1. Ca2Mg2Au4AlGa (C222), -4.5% biaxial strain in the (010) plane: PET-OMat-S (machine-learned potential) frequency of the lowest Γ-point optical mode (negative values denote imaginary frequencies) 24.06 cm⁻¹
2. orthorhombic ScGa2AlN4 (No. 38): DFT (PBEsol) frequency of the lowest Γ-point optical mode (negative values denote imaginary frequencies) 126.9 cm⁻¹, direction-averaged optical dielectric constant 6.034, directionally averaged long-wavelength refractive index 2.457